We ran an optimally tuned hybrid (PBE-based, with a spin-orbit correction) on orthorhombic Al2SnO5 (space group Cmcm, no. 63) and found that its calculated excess of the least direct gap over the band gap, by the optimally tuned hybrid is 0.15 eV.
We ran an optimally tuned hybrid (PBE-based, with a spin-orbit correction) on trigonal SrZn2P2 (space group P-3m1, no. 164) and found that its calculated excess of the least direct gap over the band gap, by the optimally tuned hybrid is 0.25 eV.